EuBe13 (Fm-3c, #226) by DFT (PBEsol) → spin-resolved e-ph coupling parameter λ (minority spin) 0.23, spin-resolved λ_tr for the minority channel 0.23
MoSi2-type Hf2Cu by DFT (r2SCAN) → λ_e-ph 0.32, proportion of the total e-ph coupling strength λ carried by the three lowest-lying branches 59 %, T_c 0.00 K, T_c^aniso 0.00 K, electronic heat capacity coefficient renormalised by electron-phonon coupling 4.6 mJ/(K² mol of formula units), Fermi-level density of states g(E_F) summed over spin 0.49 per eV per atom
B2 TmCd by DFT (r2SCAN) → λ_e-ph 0.34, proportion of the total e-ph coupling strength λ carried by the three lowest-lying branches 50 %, superconducting critical temperature T_c in the absence of 4f moments 0.00 K, SC transition temperature including gap anisotropy in the absence of 4f moments 0.00 K, electronic heat capacity coefficient renormalised by electron-phonon coupling 4.1 mJ/(K² mol of formula units), Fermi-level density of states g(E_F) summed over spin 0.66 per eV per atom
Zr7P4 (C2/m, #12) by DFT (PBEsol) → λ_e-ph 0.38, proportion of the total e-ph coupling strength λ carried by the three lowest-lying branches 15 %, T_c 0.22 K, T_c^aniso 0.24 K, Tc (McMillan) 0.27 K, Allen–Dynes T_c 0.27 K
LiNi2Sn (Fm-3m) by PBEsol + spin-orbit coupling → λ_e-ph 0.33, proportion of the total e-ph coupling strength λ carried by the three lowest-lying branches 69 %, T_c 0.00 K, T_c^aniso 0.00 K, electronic heat capacity coefficient renormalised by electron-phonon coupling 7.2 mJ/(K² mol of formula units), Fermi-level density of states g(E_F) summed over spin 0.58 per eV per atom
TiMnCo2Ir2Ga2 (P-4m2, #115) by DFT (PBEsol) → spin-resolved e-ph coupling parameter λ (minority spin) 0.019, spin-resolved λ_tr for the minority channel 0.018
Zr6ON2 (Pnnm, #58) by DFT (r2SCAN) → λ_e-ph 0.62, proportion of the total e-ph coupling strength λ carried by the three lowest-lying branches 8 %, T_c 4.5 K, T_c^aniso 5.0 K, Tc (McMillan) 5.0 K, Allen–Dynes T_c 5.1 K
3R-CaGe2 by DFT (r2SCAN) → λ_e-ph 0.12, proportion of the total e-ph coupling strength λ carried by the three lowest-lying branches 62 %, T_c 0.00 K, T_c^aniso 0.00 K, electronic heat capacity coefficient renormalised by electron-phonon coupling 1.3 mJ/(K² mol of formula units), Fermi-level density of states g(E_F) summed over spin 0.16 per eV per atom